Calculated properties

2H-AlN, N-site C neighboring Al-site Ca (CN–CaAl), charge +1, spin 1/2, about Cs symmetry, nucleus: Al with 4 N at 1.85 to 1.91 Å, 1.91 Å from the atom with the most spin, mean of 2 alike by DD-PBE0 on HSE06 geometries (remark: this charge is never the stable one; the isotropic part lacks core polarization) -> isotropic hyperfine parameter a for ²⁷Al -28.0 MHz, ²⁷Al anisotropic hyperfine constant b (A∥ = a + 2b) 0.93 MHz
B1 MgO, Mg-site Os (OsMg), total magnetization (μB): 0 for q = 0, 1 for q = -1 by HISS (remark: from an extrapolated curve; such barriers missed their lab check, and real ones can be far lower) -> E_b (Marcus), electron capture, q = 0 0.26 eV
Si on Ge's site in free-standing monolayer GeS (puckered) by r²SCAN+rVV10 with spin–orbit coupling (remark: one charge is never the lowest in HSE06 (negative U); an unsure charge correction; such values missed their lab check) -> (-/2-) level relative to the valence band maximum 2.32 eV, (-/2-) level's depth below the conduction band minimum -0.36 eV, CTL (-1/-2) w.r.t. vacuum -3.02 eV
PtCoO2 [R-3m], delafossite structure, in shear on (0001) along [01-10], other stresses relaxed by r2SCAN meta-GGA -> ΔV/V_0 at shear strain γ = 38.5% -1.9 %, ΔV/V_0 at shear strain γ = 42% 0.2 %
bare Mo(110), surface Mo atom (bonded to H and 10 Mo; level with the adsorbate-free surface's top heavy atom; one of 2 alike) beside reacted NiCp2 (split into C10H9Ni (on Mo) and H (on Mo)), coverage 0.89 per nm² by r²SCAN on r²SCAN+rVV10 geometries (remark: other products may be lower) -> Bader charge on Mo in the ground state 0.11 e, atoms-in-molecules (AIM) charge on Mo with the core vacancy present and its charge counted -0.34 e, spread of initial-state Mo 3d5/2 binding-energy shifts over like sites (maximum minus minimum) 0.09 eV
gaseous GaCl2(SMe), name: dichloro(methanethiolato)gallium by binary-encounter-Bethe (BEB) theory on G0W0 levels//ωB97X-D3(BJ) (remark: not checked against measurements) -> total cross section for ionization by electron impact at 100 eV 15.4 Å², total cross section for ionization by electron impact at 200 eV 12.2 Å², total cross section for ionization by electron impact at 500 eV 7.24 Å², total cross section for ionization by electron impact at 1000 eV 4.46 Å²
CaF2(111) facet, reaction Ca(NMe2)* + F* → Ca vacancy + CaF(NMe2)(g) at a top Ca atom (originally bonded to 7 F), cell area 1.52 nm² by HSE06-D3(BJ)//r²SCAN+rVV10 (remark: not checked against measurements) -> E_des of the etch product 5.99 eV
hydroxylated wurtzite ZnO(0001), with 5.6 bridging OH per nm², reaction O-H* + SiH(NMe2)3 → O-SiH(NMe2)2* + HNMe2 (first ligand exchange), 1.08 nm² cell by RPBE//r²SCAN+rVV10 (remark: r2SCAN+rVV10 missed its lab check on barriers; a higher saddle may lie on the way; a more strongly bound state lies off this path; the polar slab has an unscreened field) -> E_a, largest rise from a local minimum to a saddle point 0.22 eV
zincblende BN, B-site Cr (CrB), charge -2, spin 5/2, about Td symmetry, nucleus: N with 4 B at 1.56 to 1.57 Å, 4.69 Å from the atom with the most spin, mean of 4 alike by HSE06 hybrid DFT -> smallest-magnitude principal value of the ¹⁴N hyperfine tensor 0.61 MHz, ¹⁴N HFC principal value A_ii (second largest in magnitude) 0.61 MHz, ¹⁴N hyperfine A-tensor eigenvalue with the largest absolute value 0.74 MHz, core spin-polarisation contribution to the ¹⁴N Fermi contact term 0.02 MHz
heavily doped SiGe (F-43m) with 1.56% substitution of Si by Cd ([Cd] = 3.7×10²⁰ cm⁻³), ordered alloy, periodically repeated neutral dopants, lattice constants fixed at the undoped r2SCAN values, no SOC by r2SCAN meta-GGA (remark: not checked against measurements; its carriers are neither clearly free nor bound; the valence band edge is ill-defined) -> calculated average position of the impurity-derived gap band with respect to the valence band top 0.13 eV, calculated in-gap impurity band minimum (energy above the VBM) 0.04 eV, calculated in-gap impurity band top (VBM = 0) 0.28 eV, occupancy of the in-gap impurity band 32 %, dopant (Cd) contribution to the in-gap defect band 11 %, contribution from the neighbours of Cd to the impurity band in the band gap 27 %
TiAl3 [I4/mmm, no. 139], Bi diffusion via vacancies, substitutional on the Al site, paired with V_Al by RPBE on r²SCAN geometries (remark: not checked against measurements) -> E_b(solute–vacancy), with E_b > 0 for attraction 0.47 eV
alpha-quartz SiO2 [P3_221, no. 154], Si-site Hf neighboring interstitial Cu (Hf_Si–Cu_i), charge +2, spin 1/2, about C1 symmetry, nucleus: O with 1 Si at 1.67 Å, 1 Cu at 1.89 Å and 1 Hf at 2.02 Å, 1.89 Å from the atom with the most spin by r²SCAN on HSE06 geometries -> C_Q(¹⁷O) 4.38 MHz, spin-up minus spin-down electron count in the atom's Voronoi cell 0.083 electrons
La5Cu4As4O4Cl2 [I4/mmm], r2SCAN structure by DFT (PBEsol) -> ballistic conductance per unit area across the (001) plane 0.000728 ×10¹⁵ S/m², ballistic conductance per unit area across the (100) plane 0.184 ×10¹⁵ S/m², ballistic conductance per unit area across the (110) plane 0.163 ×10¹⁵ S/m², ballistic conductance per unit area across the (101) plane 0.183 ×10¹⁵ S/m², ballistic conductance per unit area across the (111) plane 0.162 ×10¹⁵ S/m²
InGaZnO4 [P2/m, no. 10], Ga-site Al neighboring interstitial F (Al_Ga–F_i), ordered cation arrangement, net magnetization 2 μB (q = +1), 1 μB (q = 0) by r2SCAN meta-GGA (remark: the same atoms are lower as another defect; one charge would lose its carrier to a band; this method missed its lab check) -> (+/0) level relative to the valence band maximum -0.22 eV, (+/0) level's depth below the conduction band minimum 2.01 eV
alpha-Al2O3 [R-3c, no. 167], Al-site Ca neighboring Al-site Mg (CaAl–MgAl), charge -1, spin 1/2, about C1 symmetry, nucleus: Al with 6 O at 1.85 to 1.98 Å, 1.85 Å from the atom with the most spin by HSE06 hybrid DFT -> ²⁷Al C_Q -1.86 MHz, electric field gradient asymmetry parameter 0.71, spin-up minus spin-down electron count in the atom's Voronoi cell -0.002 electrons, atomic s spin population ρ_s (PAW sphere) -0.001 electrons, PAW-sphere p spin population of the atom -0.003 electrons
gas-phase ligand exchange between WH2Br3 and SiH4 to form WH3Br2 and SiH3Br by transition-state theory with Eckart tunneling on ωB97M-V//ωB97X-D3(BJ) (remark: not checked against measurements; strong spin-orbit coupling is left out) -> log₁₀ reaction probability per collision (100 °C, high-pressure limit) -13.7, log₁₀ reaction probability per collision (200 °C, high-pressure limit) -11.8, log₁₀ reaction probability per collision (300 °C, high-pressure limit) -10.6, log₁₀ reaction probability per collision (400 °C, high-pressure limit) -9.7
amorphous oxide with a metal composition of In:Ga:Zn = 1:3:6, 7 In atoms, defect-free, melt-quenched sample 7 by r2SCAN meta-GGA (remark: not checked against measurements; a learned potential made the glass) -> mean initial-state ΔE_B(In 1s) for the 4 sites with In–O coordination number 5 (zero at the mean of all In sites) -0.05 eV
bond cleavage in Si2H6* yielding SiH3SiH2* and H* on the Co/Si-terminated (100) facet of CoSi decorated with Si adatoms at 13.7 nm⁻², A = 1.17 nm² by rev-vdW-DF2 (remark: this method missed its lab check on clean surfaces' barriers; it binds differently on the clean surface) -> ΔΔE_TS (covered − clean, each vs. gas phase) 2.14 eV
V_O with added F near the a-Al2O3/a-SiO2 interface, at a depth of 0.5 Å in amorphous Al2O3 from interface 2 by HISS (remark: one site in one model; includes a wider rearrangement of the stack; not checked against measurements) -> fluorine binding energy (positive when bound, relative to the free atom) for a charge-conserving reaction at q = +1 7.52 eV
IrSi [Pnma], P migration by the interstitial mechanism, at rest P takes a site of Si and pushes that atom out, at the highest saddle for diffusion along [010], P next to 5 Ir and 3 Si, host Si displaced off the lattice sites by r2SCAN meta-GGA (remark: rough, from a coarse k-mesh) -> defect relaxation volume 15.5 Å3
surface reaction Al(CH2CHCH2)(C2H5)_ads → Al(CH2CHCH2)_ads + C2H5_ads on NiAl(100), Al termination by RPBE//rev-vdW-DF2 (remark: this method puts whole depositions too far uphill) -> reaction energy at infinite separation of the adsorbed species 0.06 eV
missing As atom near the interface of an Al2O3 film on In0.5Ga0.5As(110), 0.6 Å into the In0.5Ga0.5As from interface 1, the upper (110) face of In0.5Ga0.5As against Al2O3, at a site bonded to 1 Al + 2 Ga + 1 In by HSE06 hybrid DFT (remark: one site in one model; this method missed its lab check) -> isotropic In-115 hyperfine coupling constant of the atom with the largest spin density, charge state +2 2272.9 MHz
TaHI4 + H2 → TaH2I3 + HI (gas-phase protonolysis) by transition-state theory with Eckart tunneling on r²SCAN-D4//ωB97X-D3(BJ) (remark: the same calculation in ωB97M-V missed its lab check on rates) -> log10 rate constant (cm3 molecule-1 s-1, 100 °C, high-P limit) -30.1, log10 rate constant (cm3 molecule-1 s-1, 200 °C, high-P limit) -26.1, log10 rate constant (cm3 molecule-1 s-1, 300 °C, high-P limit) -23.5, log10 rate constant (cm3 molecule-1 s-1, 400 °C, high-P limit) -21.7
Si–N bond cleavage by F⁻ in the silicon nitride cluster model SiF3-NHSiH3 in aqueous solution, associative alternative to the lowest reaction path identified, at 1 M etchant with 2 more explicit waters by DLPNO-CCSD(T)/CBS//B3LYP-D4 plus ωB97M-V/SMD solvation (remark: this method missed its lab check; ωB97M-V's Si-N barriers are far below those from measured etch rates) -> Gibbs energy of activation at 25 °C taken as the largest increase from the reactants or any preceding minimum 40.3 kJ mol⁻¹